DFT results

With r2SCAN+rVV10, we obtain for delafossite CuGaO2 (R-3m) a highest zone-centre mode frequency (LO/TO splitting included) of 764 1/cm.

Calculations on Ti$_{4}$AlN$_{3}$ MAX phase with vdW-DF-cx yield a G$_{iso}$ of 160 GPa, an E$_{iso}$ of 382 GPa, an orientation-averaged Poisson's ratio of 0.197, an elastic stiffness constant C$_{11}$ of 427 GPa, an elastic stiffness constant C$_{12}$ of 108 GPa and an elastic stiffness constant C$_{13}$ of 110 GPa. In experiments on Ti4AlN3 (P63/mmc), the shear modulus is 127 GPa (polycrystal, less than 1 vol% TiN), the Young's modulus is 310 GPa (polycrystal, under 1 vol% TiN) and the Poisson's ratio is 0.22.

Calculations on monoclinic double perovskite NbYbSr$_{2}$O$_{6}$ with HSE06+D3 (remark: of the electrons alone, at long wavelengths) yield an optical refractive index of 2.02 and a birefringence of 0.00829.

With BEEF-vdW, we obtain for KAg2SbS3 (P-1) an a-axis length of 6.921 Å, a b-axis lattice constant of 9.727 Å, a unit cell dimension c of 11.110 Å, a unit cell angle ∠(b, c) of 91.05 °, an angle between the a and c axes of 92.66 ° and a unit-cell parameter γ of 90.31 °.

With MS2, we obtain for diamond cubic Si (Fd-3m) a TO(Γ) frequency of 536 1/cm and a ν$_{LO}$(Γ) of 536 1/cm. When it is measured, the zone-centre TO phonon is 519 cm⁻¹ and the zone-centre LO phonon is 520.2 cm⁻¹ (diamond, Raman).

With SCAN, we obtain for Ru2VGe (Fm-3m) (remark: in its own antiferromagnetic order) a magnetization M of 0.00 μB per atom.

With HSE06+D3, we obtain for pyrochlore Zr$_{2}$La$_{2}$O$_{7}$ a computed band-gap energy of 5.65 eV.

Calculations on L12 Pd$_{3}$Fe (Pm-3m) with optB88-vdW yield a volume of 14.7 Å^3/atom.